Simulation summary

GGA-PBEsol gives the magnesium yttrium copper phosphide MgYCuP₂ (space group P3m1, no. 156) a lowest zone-centre optic mode frequency (negative when imaginary) of 100.8 cm-1, an average κL at 300 K of 2.627 W/(m K), a phonon thermal conductivity perpendicular to the c-axis at 300 K of 3.230 W/(m K), a lattice thermal conductivity κL along c at 300 K of 1.422 W/(m K) and a lattice thermal conductivity (κxx + κyy + κzz)/3 at 300 K with one isotope per element of 2.647 W/(m K). r²SCAN predicts that the cesium gold iodide Cs₂AuI (space group R3m, no. 160) has an atomic volume of 53.4 Å³ per atom. TM gives dimolybdenum nitride (space group P3̄1m, no. 162) (remark: doubtful) a density of electronic states g(E) within roughly 0.2 eV on either side of the Fermi level of 0.627 states/eV per atom. GGA-PBEsol gives La₁₀MgCd intermetallic (space group I4/mmm, no. 139) an atomic volume of 32.2 Å³ per atom. HSE gives TiIrRhPt intermetallic (space group Pmmm, no. 47) a bulk modulus B of 294 GPa. GGA-PBEsol predicts that AlHfIr₂ intermetallic (space group Fm3̄m, no. 225) has an atomic volume of 15.5 Å³ per atom. GFN1-xTB (tight binding) predicts that the zirconium titanium selenide ZrTi₂Se₆ (space group R3̄, no. 148) (remark: doubtful: it relaxed to a cell whose proportions differ from the given one's by over 8%) has a lowest zone-centre optic mode frequency (negative when imaginary) of 80.17 cm-1. HSE12s+SOC predicts that Hg₃Sb₂AsP₃ (space group P31m, no. 157) has a calculated band gap of 0.17 eV. rev-vdW-DF2 gives the gold copper indium telluride AuCuIn₂Te₄ (space group I4̄2m, no. 121) (remark: without LO-TO splitting) a highest-frequency Γ mode without LO–TO splitting of 167 cm-1. r²SCAN predicts that Ni6In2N (space group Fm-3m) (remark: doubtful: the average over energy may be far from the value at the Fermi level itself, and can even change the other way) has a density of electronic states g(E) within roughly 0.2 eV on either side of the Fermi level of 0.581 states/eV per atom. TASK gives Ba4Si2Se3S5 (space group P1) (remark: doubtful) a hole effective mass (harmonic mean over directions) of 0.616 m0. HSE predicts that the hafnium zirconium vanadium silicide HfZrV₂Si₂ (space group I4mm, no. 107) has a density of electronic states g(E) within roughly 0.2 eV on either side of the Fermi level of 0.360 states/eV per atom, a Hill-averaged shear modulus GH of 78.50 GPa, a Young's modulus E in the Hill approximation of 204.2 GPa, an elastic stiffness c11 of 216.9 GPa, an elastic stiffness c12 of 191.9 GPa and an elastic stiffness c13 of 90.43 GPa. DFT-LDA predicts that the copper yttrium telluride CuYTe₂ (space group I4̄2d, no. 122) (remark: doubtful: it includes the strain energy of another functional's geometry) has a formation energy of -0.60 eV/atom. optB88-vdW gives AgPtCu intermetallic (space group P4/nmm, no. 129) a density of electronic states g(E) within roughly 0.2 eV on either side of the Fermi level of 0.377 states/eV per atom. When AgGaSe2 (I-42d) is measured, the thermal conductivity is 1.1 W/(m K) (single crystal, in the basal plane) and the thermal conductivity is 1 W/(m K) (single crystal, along c). When AgGaSe2 (chalcopyrite, I-42d) is measured, the thermal conductivity is 1 W/(m K). PET-OMat-S (machine-learned potential) gives silver gallium diselenide (space group P4̄m2, no. 115) an average κL at 300 K of 2.009 W/(m K), a phonon thermal conductivity perpendicular to the c-axis at 300 K of 2.230 W/(m K), a lattice thermal conductivity κL along c at 300 K of 1.568 W/(m K) and a lattice thermal conductivity (κxx + κyy + κzz)/3 at 300 K with one isotope per element of 2.022 W/(m K). rVV10 gives C₃FN (space group P2₁/m, no. 11) a lowest zone-centre optic mode frequency (negative when imaginary) of 56.80 cm-1. BEEF-vdW gives paramontroseite VO2 (space group Pnma) a density of electronic states g(E) within roughly 0.4 eV on either side of the Fermi level of 0.532 states/eV per atom, a spin polarization P close to the Fermi level of 96.91 % and a largest local spin magnetic moment μ_spin of 1.066 μB. r²SCAN predicts that gamma-MoC (space group P-6m2) has a bulk modulus B of 362 GPa. GGA-PBEsol predicts that SrGa₃ intermetallic (space group R3̄m, no. 166) has a lowest zone-centre optic mode frequency (negative when imaginary) of 67.98 cm-1, a phonon-induced electrical resistivity parallel to the basal plane at 300 K of 31.93 uOhm cm, a phonon-limited resistivity along the c axis at 300 K of 45.02 uOhm cm, an e-ph coupling constant of 0.816 and a conduction-electron mean free path at 300 K of 5.102 nm. GGA-PBEsol predicts that ZnCoP₂O₇ (space group P1, no. 1) has a total magnetic moment per atom of 0.27 μ_B/atom. WC gives Ba₃SrGe₂S₈ (space group Pm, no. 6) a formation energy of -1.61 eV/atom. GGA-PBEsol predicts that the barium zirconium phosphide BaZrP₂ (space group R3̄m, no. 166) has a formation energy of -1.20 eV/atom. HSE06+D3 gives ZrAs₂O₆F₂ (space group P3̄m1, no. 164) an atomic volume of 15.5 Å³ per atom. BEEF-vdW gives Cd₄Bi intermetallic (space group P3̄m1, no. 164) a formation energy of 0.05 eV/atom. HSE predicts that Ta2AgPdAl2 (space group C2/m) (on the lattice of Ta2CuPdAl2) has a density of electronic states g(E) within roughly 0.2 eV on either side of the Fermi level of 0.444 states/eV per atom. HSE gives the magnesium cadmium oxide MgCd₄O₅ (space group I4̄, no. 82) a lowest zone-centre optic mode frequency (negative when imaginary) of 87.09 cm-1. GGA-PBEsol predicts that Ag5BrI4 (space group I4/mmm) (remark: without LO-TO splitting) has a highest-frequency Γ mode without LO–TO splitting of 125 cm-1. GGA-PBEsol gives the indium lead chloride In₂PbCl₆ (space group R3, no. 146) a direction-averaged optical dielectric constant of 4.007 and an isotropically averaged refractive index n(λ → ∞) of 2.002. r²SCAN predicts that the hafnium zirconium vanadium germanide HfZrV₂Ge₂ (space group P4mm, no. 99) has a theoretical density of 8.605 g/cm³, an avg. NN distance rNN of 2.637 Å, a mean interatomic distance between hafnium and its 5 nearest neighbouring atoms of 2.764 Å and a mean interatomic distance between zirconium and its 5 nearest neighbouring atoms of 2.765 Å. HSE12s gives Fe₂As₂O₇ (space group C2/m, no. 12) (remark: doubtful: it relaxed to a cell whose proportions differ from the given one's by over 8%) an atomic volume of 12.1 Å³ per atom. r2SCAN+SOC predicts that the hafnium titanium carbide HfTi₂C₂ (space group Immm, no. 71) has an atomic volume of 13.2 Å³ per atom. DFT-LDA gives ScTaIr₂ intermetallic (space group Pm, no. 6) a density of electronic states g(E) within roughly 0.2 eV on either side of the Fermi level of 0.659 states/eV per atom and an average band velocity magnitude at EF of 4.558 10⁵ m/s.